compound & space group & case & functional & heat of formation [eV/atom] & expt. \\
\hline
monoclinic gallium oxide (Ga$_2$O$_3$) & Cc, monoclinic & - & HSE06 & -1.86 & Ga2O3 (monoclinic, C2/m): formation enthalpy -1089.1 kJ/mol (298 K) \\
hexagonal Co$_3$Ru intermetallic & P$\bar{6}$m2, hexagonal & - & r²SCAN & 0.15 & - \\
tetragonal YbSn intermetallic & P4/mmm, tetragonal & - & r2SCAN+rVV10 & -0.77 & - \\
dimorphite (As4S3) & Pnma & - & r2SCAN+D4 & -0.13 & - \\
cubic FeCo$_7$ intermetallic & Fm$\bar{3}$m, cubic & - & r²SCAN & -0.01 & - \\
orthorhombic Sr$_6$Ni intermetallic & Pnma, orthorhombic & - & r²SCAN & 0.00 & - \\
cubic strontium gold antimonide (Sr$_2$AuSb) & Fm$\bar{3}$m, cubic & - & vdW-DF-cx & -0.97 & - \\
orthorhombic scandium cobalt silicide (Sc$_3$Co$_2$Si$_3$) & Cmcm, orthorhombic & - & r²SCAN & -0.80 & - \\
orthorhombic La$_2$Co$_2$Ag intermetallic & Cmmm, orthorhombic & - & r²SCAN & -0.09 & - \\
CdPdTeO6 & P-31c & - & r2SCAN+rVV10 & -1.05 & - \\
Ni3PdSi4 & P21/m & - & r²SCAN & -0.46 & - \\
cubic BaSrMgTeO$_6$ & F$\bar{4}$3m, cubic & - & r²SCAN & -2.52 & - \\
orthorhombic chromium manganese boride (CrMnB$_2$) & Amm2, orthorhombic & - & r²SCAN & -0.43 & - \\
hexagonal CaNi$_3$Al$_2$ intermetallic & P6/mmm, hexagonal & - & r2SCAN+rVV10 & -0.46 & - \\
monoclinic lutetium molybdenum oxide (Lu$_2$Mo$_4$O$_{15}$) & P2$_1$/c, monoclinic & - & r²SCAN & -2.58 & - \\
monoclinic Hf$_4$CO & P2$_1$/c, monoclinic & - & r²SCAN & -1.30 & - \\
CrIrO4 & Cmmm & - & r²SCAN & -1.58 & - \\
tetragonal europium iridium silicide (EuIr$_2$Si$_2$) & I4/mmm, tetragonal & - & r²SCAN & -1.05 & - \\
tetragonal ordered CuGa$_{0.5}$Al$_{0.5}$S$_2$ & I$\bar{4}$, tetragonal & - & r²SCAN & -0.84 & - \\
monoclinic zirconium niobium carbide (Zr$_2$Nb$_2$C$_3$) & C2/m, monoclinic & - & r²SCAN & -0.84 & - \\
SmCu2Sn2 & P4/nmm & - & r²SCAN & -0.43 & - \\
orthorhombic holmium aluminum oxide (HoAlO$_3$) & Pnma, orthorhombic & - & r2SCAN+U & -3.77 & - \\
trigonal PdAs$_2$O$_6$ & P$\bar{3}$1m, trigonal & - & r²SCAN & -1.09 & - \\
orthorhombic La$_3$Co$_2$Ga$_3$ intermetallic & Cmcm, orthorhombic & no spin & r²SCAN & -0.36 & - \\